crystal & space group & theory & bulk modulus [GPa] \\
\hline
hexagonal SnZr$_4$AsN$_2$ & P-6m2 & r2SCAN & 160 \\
trigonal MnCoMgF$_6$ & P-31c & r2SCAN+U & 96 \\
monoclinic ZnCo$_5$ & C2/m & r2SCAN & 189 \\
tetragonal Pt$_3$TaLa$_2$Si$_4$ & P-4m2 & r2SCAN & 148 \\
monoclinic Os$_2$La$_3$O$_{10}$ & C2/m & r2SCAN & 133 \\
monoclinic GaZn$_5$Ni$_4$ & C2/m & r2SCAN & 130 \\
trigonal Cu$_4$Sr$_3$As$_4$ & P-3m1 & r2SCAN & 66 \\
hexagonal Al$_3$NiNb$_2$ & P6$_3$/mmc & r2SCAN & 169 \\
hexagonal Li$_2$Sb & P-62c & r2SCAN & 32 \\
Ca2PdSi2 & C2/m & r2SCAN & 74 \\
tetragonal Ag$_2$Pd$_9$Mn & P4/mmm & r2SCAN & 161 \\
monoclinic CuCa$_2$Si & P2$_1$/m & r2SCAN & 42 \\